Simulation summary

r2SCAN+rVV10 gives the etch step F2(g) → F (on a further Si) + F (on the site's neighbour Ge and the site's own Si), with the surface's Ge-Si (the named bond) parted (the first reaction of F2 near the Si-Ge back bond of (*Ge)(*Si)(*SiF)SiF; Ge in place of one of the site's Si neighbours) on Si(100)-(2×1), with one F on each dimer atom (1.18 nm² cell) a change in the cell's outward dipole (with the products adsorbed, from the surface before the step) of -0.06 e Å.
rev-vdW-DF2 gives the reaction AlH(CH3)2* → AlH(CH3)* + CH3* on Al/Sc-terminated Al3Sc(111) precovered with 2.5 Me-amd per nm² (2.03 nm² cell, Me-amd: N,N'-dimethylacetamidinate) (remark: the barrier may be too high, as the path starts above the reactants' lowest state; the surface itself rearranges; the layer rearranges into a higher form than its reference, and a lower one may exist) a Al-C distance in the transition state (breaking bond) of 2.52 Å, a magnitude of the transition state's imaginary frequency (rigid slab) of 138 cm-1, a net Bader charge on the adsorbate in the transition state of -1.06 e and a zero-point correction to the forward barrier of 0.02 eV.
PBEsol ΔSCF on HSE06 geometries predicts that an In atom (bonded to 4 O at 2.04 to 2.12 Å and 1 F at 2.21 Å; bonded to the added F; 0.7 Å into the amorphous HfO2 from the interface) at an O vacancy with added F (charge +1; 2.3 Å into the amorphous HfO2 from the interface) in a stack of a-HfO₂-coated a-In₂O₃ (remark: atoms' shifts narrowly missed their lab check; one small model of the interface; includes this model's interface dipole) has a core-level In 3d binding-energy shift (relative to the mean line inside the amorphous In2O3 without the defect) of 0.39 eV, an initial-state part of the In 3d shift (relative to the mean line inside the amorphous In2O3 without the defect) of 0.32 eV and a final-state (screening) part of the In 3d shift (relative to the mean line inside the amorphous In2O3 without the defect) of 0.07 eV.
optB86b-vdW on r2SCAN geometries predicts that Mn impurity in NbN (niobium nitride) (#187) (Δμ_i ≤ 0 and vacancy E_f ≥ 0 as the only bounds on the rich limits, no limits from other compounds) (remark: not checked against measurements) has an equilibrium activation energy of diffusion as an interstitial, from its most stable site (Nb-rich) of 7.09 eV and an equilibrium activation energy of diffusion as an interstitial, from its most stable site (N-rich) of 9.76 eV.
DD-PBE0 on HSE06 geometries gives a pair made of a substitutional Hf impurity at the Si site and a substitutional Hf impurity at the Si site in quartz (silica) (#154) (charge -1, spin 1/2, about C1 symmetry, nucleus: Hf with 4 O at 1.93 to 1.96 Å, part of the defect, 3.04 Å from the atom with the most spin) (remark: hardly checked against measurements for such a metal; the orbital term is left out, and may be large; the isotropic part lacks core polarization) an isotropic ¹⁷⁷Hf hyperfine coupling a of 173 MHz and an axial ¹⁷⁷Hf hyperfine coupling b (A∥ = a + 2b) of 16.0 MHz.
PBEsol on HSE06 geometries predicts that a pair made of a substitutional Nb impurity at the Hf site and a substitutional Ba impurity at the Hf site in monoclinic hafnium oxide (#14) (charge -2, spin 1/2, about C1 symmetry, nucleus: O with 1 Nb at 2.06 Å and 2 Hf at 2.07 to 2.13 Å, 2.06 Å from the atom with the most spin) has an isotropic ¹⁷O hyperfine coupling a of 3.60 MHz, an axial ¹⁷O hyperfine coupling b (A∥ = a + 2b) of -3.60 MHz, a quadrupole coupling eQVzz/h of ¹⁷O of 1.73 MHz and a net spin on the atom (in its Voronoi cell) of 0.037 electrons.
r²SCAN predicts that an O atom (bonded to 2 Ga; 2.91 Å from the defect) at an O vacancy holding one H (charge -1; as H on metal; the missing O was bonded to 1 In and 2 Ga; nearest metals Ga at 1.4 Å, Ga at 1.6 Å, In at 2.4 Å, Ga at 2.8 Å and Ga at 3.4 Å) in amorphous InGaO_x (In/Ga = 1/5) (remark: not checked against measurements; a learned potential made the glass; metals trap two of the electrons, and in HSE06 such forms are almost never as stable as charge +1; without the cell's charged background, about 0.2 eV higher per unit of positive charge; with the core hole its sign may differ) has an initial-state O 1s binding-energy shift (relative to its element's mean in the defect-free film) of -1.67 eV and an initial-state O 1s binding-energy shift (relative to the same atom without the defect) of -0.17 eV.
r2SCAN ΔSCF on r2SCAN+rVV10 geometries predicts that a surface Zn atom (bonded to 3 S, and to O of the adsorbate; 0.3 Å below the adsorbate-free surface's top heavy atom) beside intact adsorbed acetylacetone (enol) on bare zinc-blende ZnS(110) (coverage 0.82 per nm²) (remark: its lab check passed, but had no case like this; its calibration, in a metal, may not carry over) has a core-level Zn 2p3/2 binding energy (from the vacuum level of the adsorbate-free surface, calibrated to one measured line) of 1027.26 eV.
r2SCAN+rVV10 predicts that the band of the rock of CH3 bonded to N (the 2nd highest in wavenumber of 3 such; one mode per cell) at the reacting site before the step SiMe3* → SiMe2* + Me* (earlier: SiMe3(NMe2) dissociates at its bond to NMe2) on Ru(0001) (clean) (1.0 nm² surface cell) (remark: such values missed their lab check in r2SCAN+rVV10) has a harmonic wavenumber of 1115 cm-1 and a harmonic wavenumber with D in place of H of 913 cm-1.
PBEsol on r2SCAN+rVV10 geometries gives an unsupported w-GaN(0001) film (P6_3mc, 7 cation layers) (2×2 cell (35 Å²), OH⁻ on the +P face and H⁺ on the −P face, 3 each, 1 Al-for-Ga substitution(s) in the outermost cation layer at the −P surface) (remark: not checked against measurements; sensitive to the arrangement of H) a change on doping in the vacuum-level step (polarization's positive face minus polarization's negative face) of 0.09 eV.
r²SCAN gives an O atom (bonded to 3 Zn; 3.58 Å from the defect) at interstitial H (charge +1; as a hydroxyl; nearest metals Zn at 2.3 Å, Zn at 2.4 Å, Zn at 2.5 Å, Ga at 2.8 Å and Zn at 2.8 Å) in amorphous In-Ga-Zn oxide (In:Ga:Zn = 1:3:6) (remark: not checked against measurements; a learned potential made the glass; without the cell's charged background, about 0.2 eV higher per unit of positive charge; with the core hole its sign may differ) an initial-state O 1s binding-energy shift (relative to its element's mean in the defect-free film) of -0.52 eV and an initial-state O 1s binding-energy shift (relative to the same atom without the defect) of 0.13 eV.
ωB97M-V//r2SCAN+rVV10 gives the reaction AlCl* + F* + SiCl4(g) → AlCl2* + SiFCl3(g) at a top Al atom (originally bonded to 6 F) on α-AlF₃(011̄2) at the hexacoordinated surface site (1.92 nm² supercell) (remark: not checked against measurements; a state may be metastable) a reaction energy of the ligand's uptake of 0.33 eV.
RPBE//rev-vdW-DF2 gives Rh(cyclo[CH2CHCHCHCHCH]) adsorbed on Rh(100) (remark: the same calculation in rev-vdW-DF2 missed its lab check; a bond is so stretched that an adsorbate may be little more than its pieces) a formation energy (against Rh(s), CH4(g) and H2(g)) of 7.09 eV.
LAK on r2SCAN geometries gives an O vacancy holding one H (charge 0; as H on metal; the missing O was bonded to 1 In, 1 Ga and 1 Zn; nearest metals Ga at 1.7 Å, Zn at 2.2 Å, In at 2.6 Å, Zn at 3.1 Å and Zn at 3.5 Å) in low-density a-InGaZnO₄ model with ρ = 5.53 g·cm⁻³ (remark: not checked against measurements; a learned potential made the glass; this form is never the stable one in HSE06) a standard deviation of the whole ESR pattern from In, Ga and H hyperfine splittings of 695.2 mT, a standard deviation of the whole ESR pattern from In, Ga and H hyperfine splittings (without the nucleus that adds most) of 17.2 mT and a participation ratio of the spin (as a share of a cell of about 170 atoms) of 0.026.
HSE06 predicts that a pair made of a substitutional Sc impurity at the Al site and a substitutional Ca impurity at the Al site in AlN (aluminum nitride) (charge +1, spin 1, about Cs symmetry, nucleus: Al with 4 N at 1.85 to 1.94 Å, 1.94 Å from the atom with the most spin, mean of 2 alike) (remark: the isotropic part lacks core polarization) has an isotropic ²⁷Al hyperfine coupling a of -10.9 MHz and an axial ²⁷Al hyperfine coupling b (A∥ = a + 2b) of 0.48 MHz.
HSE06 (partly with r2SCAN force constants) + T-matrix and Boltzmann transport gives a Li interstitial defect in C (carbon) (#227) (uncharged, spin magnetic moment 1 μ_B) (remark: the same calculation in r2SCAN missed its lab check; leaves out scattering by the defect's spin or reorientation; from a small supercell, whose images affect the defect strongly) a threshold defect concentration (lowering the lattice thermal conductivity at 300 K by 10%) of 4.1e+18 cm⁻³ and a threshold defect concentration (lowering the lattice thermal conductivity at 300 K by 50%) of 6.5e+19 cm⁻³.
PBEsol on rescaled r2SCAN geometries gives a F interstitial defect in Ta₅N₆ (#193) (most favorable position, F surrounded by 6 N and 2 Ta atoms, supplied by HF decomposition with H₂ evolution) (remark: not checked against measurements; the real crystal is probably full of vacancies, unlike this ideal one) a solution energy (without zero-point energy) of 2.98 eV and a solution energy (with zero-point energy from r2SCAN) of 2.94 eV.
r²SCAN gives an O atom (bonded to 2 Ga and 1 Zn; 3.63 Å from the defect) at interstitial H (charge -1; as a hydroxyl; nearest metals Ga at 2.5 Å, Ga at 2.8 Å, Ga at 2.8 Å, Ga at 2.8 Å and Zn at 3.2 Å) in amorphous GaZnO_x (Ga/Zn = 5/1) (remark: such values missed their lab check; a learned potential made the glass; metals trap two of the electrons) a quadrupole coupling C_Q of ¹⁷O of 5.77 MHz and a field-gradient asymmetry η of 0.12.
r2SCAN+rVV10 gives the reaction P-O + CH3OH → P-OCH3 + H-O of one molecule with one P-O bond in phosphosilicate glass with one P to eight Si (modelled as Si32P4O74) (lowest found in a search over such bonds) (remark: this method missed its lab check on reaction energies; the glass is a bond-switching model) a reaction energy (from the free gas and the empty glass, negative if favourable) of -0.93 eV.
transition-state theory on RPBE//r2SCAN+rVV10 predicts that the reaction N-InMe(NH2)* + NH3 → N-In(NH2)2* + CH4 (co-reactant's ligand exchange; following N-H* + InMe3 → N-InMe2* + CH4 and then N-InMe2* + NH3 → N-InMe(NH2)* + CH4; the grafted In is bonded to one N and two NH2 of the surface) on β-phase Si₃N₄(0001) at coverages of 6.0 NH₂ nm⁻² and 6.0 NH nm⁻² (cell area 1.50 nm²) (remark: r2SCAN+rVV10 missed its lab check on barriers) has a log10 of the rate of crossing the barrier in s⁻¹ (from the gas at 1 Torr, per free site, 100 °C) of -18.0, a log10 of the rate of crossing the barrier in s⁻¹ (from the gas at 1 Torr, per free site, 200 °C) of -13.7, a log10 of the rate of crossing the barrier in s⁻¹ (from the gas at 1 Torr, per free site, 300 °C) of -10.9 and a log10 of the rate of crossing the barrier in s⁻¹ (from the gas at 1 Torr, per free site, 400 °C) of -8.9.
ωB97X-D3(BJ) predicts that the transition state of the gas-phase protolysis WCl3F2 + HF → WCl2F3 + HCl (doublet path) has a H-Cl distance (forming bond) of 1.46 Å and a H-Cl Mayer bond order (forming bond) of 0.63.
r2SCAN-D4/SMD//B3LYP-D4 with no outer waters predicts that the aqueous conversion of [La(C3H2O4)(OH)(H2O)6] (distorted dodecahedral, singlet, ligand bound by 1 carboxyl O) to [La(C3H2O4)(OH)(H2O)5] (dodecahedral, singlet, ligand bound by 2 carboxyl O) (balanced by liquid water; ligand, in any protonation state: malonate) (remark: not checked against measurements) has a standard Gibbs energy change at 25 °C of 5.1 kJ/mol.
rev-vdW-DF2//r2SCAN+rVV10 predicts that the reaction Co(acac)* + F* + Sn(acac)2(g) → Co(acac)2* + SnF(acac)(g) at a top Co atom (originally bonded to 5 F) on CoF₂(110) (1.25 nm² supercell) (remark: not checked against measurements; crowded by its periodic images; its electronic state is in doubt) has a reaction energy of the ligand's uptake of 0.29 eV.
r2SCAN+rVV10 gives a C atom (in C2H6Ga; bonded to 3 H and Ga; C-Ga 1.97 Å) of reacted GaMe3 (split into C2H6Ga (on O) and CH3 (on Ga)) on clean β-Ga₂O₃(010) surface (surface coverage 0.73 nm⁻²) (remark: the surface is metastable, as it has a lower form; other products may be lower) a shortest bond length C-H of 1.09 Å, a longest bond length C-H of 1.10 Å and a height above the adsorbate-free surface's top heavy atom of 1.9 Å.